Calculated properties

Compound, Symmetry, Case, Functional, Result
Ca11GaSb9, "Iba2, No. 45", -, r²SCAN+rVV10, V/N 29.1 Å3/atom
Au6InSn, "I4/mmm, No. 139", -, r2SCAN, optical reflectivity R at 450 nm 62 %; optical reflectivity R at 550 nm 67 %; optical reflectivity R at 633 nm 74 %; optical reflectivity R at 650 nm 75 %
L21 Ru2HfAl, -, -, r2SCAN, optical reflectivity R at 450 nm 33 %; optical reflectivity R at 550 nm 51 %; optical reflectivity R at 633 nm 45 %; optical reflectivity R at 650 nm 44 %
PdPt7Cu4, P-3m1, -, r2SCAN, orbital-resolved DOS at E_F for Pd 4d (eV⁻¹ per Pd atom) 1.45; orbital-resolved DOS at E_F for Pt 5d (eV⁻¹ per Pt atom) 1.02; orbital-resolved DOS at E_F for Cu 3d (eV⁻¹ per Cu atom) 0.38
LaZnSn, P63/mmc, -, r2SCAN, N(E_F) with SOC 0.65 per eV per atom
Sr2Ir3PdAs4, "P-4m2, No. 115", -, r2SCAN, spectral width of the hyperbolic regime 0.00 eV; interband ε_2 averaged over 800–2500 nm 36
BaSrVS4, "P21/m, No. 11", -, r²SCAN+rVV10, net magnetic moment μ 0.14 μ_B/atom
CaY2Pd3, "P4/mmm, No. 123", -, r2SCAN, V/N 21.6 Å3/atom
C15 Laves phase BaPd2, "Fd-3m, No. 227", -, r2SCAN, imaginary part of the interband dielectric function at 3 eV 13; imaginary part of the interband dielectric function at 5 eV 7.5
ZnB2C8N8, P-3m1, -, r²SCAN+rVV10 shifted to the HSE06 gap, energy at which direct absorption first reaches 1 per micrometre 7.68 eV; computed absorption threshold measured from the band-gap energy 0.36 eV; energy at which direct absorption first reaches 10 per micrometre 7.84 eV; direct absorption coefficient at 589 nm 0.00 per μm; photovoltaic efficiency limit of a 0.5 μm film from direct optical transitions 0.0 %
Sc8Fe2Pd, "C2/m, No. 12", -, r2SCAN, electric field gradient V_zz at Fe 1.07 ×10²¹ V/m²; electric field gradient asymmetry η at the iron nucleus 0.28; electric field gradient V_zz at Pd 21.2 ×10²¹ V/m²; electric field gradient asymmetry η at the palladium nucleus 0.53; unsigned quadrupole coupling constant (QCC) of Pd 338 MHz; max. NQR freq. (Pd) 96.6 MHz
Cu2FeZr3S8, "R-3m, No. 166", -, r2SCAN, mean energy of the filled sulfur 3p states measured from the valence band edge -3.85 eV
La3Rh2Ge7, "Cmmm, No. 65", -, r2SCAN, Drude plasma energy ħΩ_p 3.72 eV; square root of the mean-square Fermi velocity 4.75 ×10⁵ m/s; product of electrical resistivity ρ and carrier mean free path λ 18.1 ×10⁻¹⁶ Ω m²; minimum plasma frequency 2.42 eV; maximum plasma frequency 4.44 eV; product of resistivity and electron mean free path along the most favourable axis 13.0 ×10⁻¹⁶ Ω m²
MnAu3Ga, "Cmcm, No. 63", -, r2SCAN, ρλ figure of merit along the worst transport axis 54.1 ×10⁻¹⁶ Ω m²
CaInGa2, P4/mmm, -, r2SCAN, N(E_F) 0.38 per eV per atom
Sc4Fe7Ge6, "Im-3m, No. 229", -, r2SCAN, L* (CIELAB colour) 76; CIE 1976 a* coordinate 0.00; b* (CIELAB color) 7; C* 7
K4H3Cl, "Cmmm, No. 65", -, HSE06, computed smallest direct gap 4.75 eV; computed band gap in the presence of spin-orbit coupling 4.75 eV
Li3Np2TiS6, "C2/m, No. 12", neptunium-237 Mössbauer spectra, r2SCAN, Np isomer shift relative to NpAl2 18 mm/s
MnRh5Se8, "F-43m, No. 216", -, r2SCAN, computed smallest direct gap 0.27 eV
C13H13Cl2NO, "P21, No. 4", -, r²SCAN+rVV10, minimum C–H interatomic distance 1.08 Å; minimum C–C interatomic distance 1.33 Å; minimum O–N interatomic distance 1.43 Å; minimum C–Cl interatomic distance 1.74 Å
Sc4Ni2C5, "Pmm2, No. 25", -, r2SCAN, volume-normalized absorption cross section of a small nanosphere in water (400–700 nm) 17 μm²/μm³; volume-normalized absorption cross section of a small nanosphere in water (700–1350 nm) 5.7 μm²/μm³
BaGe2O2N2, "Pbcn, No. 60", -, r2SCAN, CBM effective mass 0.67 mₑ
V5Mn4Ru, "P4/mmm, No. 123", -, r2SCAN, bare intraband plasma frequency ħω_p 3.94 eV; smallest eigenvalue of the unscreened plasma frequency tensor 3.60 eV; position of the lowest plasmon resonance 12.42 eV; solar absorptance of an opaque sample 43 %; visible light transmission (VLT) through a 10 nm film 22 %; spectral width of the hyperbolic regime 0.00 eV
BaTe2, C2/m, -, HSE06, computed smallest direct gap 0.73 eV; computed band gap in the presence of spin-orbit coupling 0.62 eV; computed minimum vertical band gap in the presence of SOC 0.69 eV